Calculated properties

[DFT-r2SCAN] BaAu4As2 in C2/m, (100) surface, 12.0 Å film: γ_surf = 0.62 J/m2
[SevenNet-0 (machine-learned potential)] trigonal Ba₃TaTi₂O₉ in P3̄m1: transverse wave speed c_T in a polycrystalline solid = 3.414 km s⁻¹, Debye characteristic temperature from elastic data = 474.3 K
[r²SCAN-L] rock-salt InSe in Fm-3m: electronic density of states near the Fermi level (within about 0.4 eV) = 0.443 states/eV per atom
[rev-vdW-DF2] orthorhombic Al₂B₃As₃Sb₂ in Imm2, (010) surface plane, d_slab = 5.6 Å: calculated energy band gap = 0.00 eV
[PET-OMat-S (machine-learned potential)] hexagonal Zr₂S in P6₃/mmc, point defect Sn_{Zr}, site fraction 1/16: substitution energy E_sub = 0.85 eV
[HISS] BaLaTi2O6 in P4/mmm, neutral O vacancy (site 2 of 3), 30-atom cell: electronic density of states near the Fermi level (within about 0.4 eV) = 0.272 states/eV per atom
[PET-OMat-S (machine-learned potential)] GaSe, point defect Te_{Se} (site 1 of 3) in a sheet, site fraction 1/18: substitution energy E_sub = 0.46 eV
[DFT-PBEsol] orthorhombic NiPd₅Si₃ in Amm2: volume = 13.5 Å3/atom
[MS0] rhombohedral SrSnS₃ in R3̄, (112̄0) surface plane, d_slab = 10.2 Å: ionization potential (IP) = 6.05 eV
[DFT-PBEsol] BaPd2Sb2 in P4/nmm, (100) surface, 7.1 Å film: E_vac − E_F = 3.80 eV
[DFT-r2SCAN] orthorhombic ZrMoN₂ in Pnma: electronic density of states near the Fermi level (within about 0.4 eV) = 0.296 states/eV per atom
[r²SCAN+rVV10] V3CoNi2 in P4/mmm: electronic density of states near the Fermi level (within about 0.2 eV) = 0.870 states/eV per atom